First-principles data

formula, space group, system, functional, result
Mn4Fe3CuAs4, "P-42m, No. 111", -, r2SCAN, V/N 14.6 A^3/atom
MgNiGa2 (010), "Cmcm, No. 63", without spin polarization, r2SCAN+rVV10, specific surface energy 1.21 J/m²
InBi, "P4/nmm, No. 129", -, r2SCAN+rVV10, calculated E_gap 0.00 eV
AuAlS2, "R-3m, No. 166", -, r2SCAN+rVV10, calculated density 6.25 g/cm3; formation energy with respect to competing phases -39 meV per atom; cohesive energy per atom 4.28 eV/atom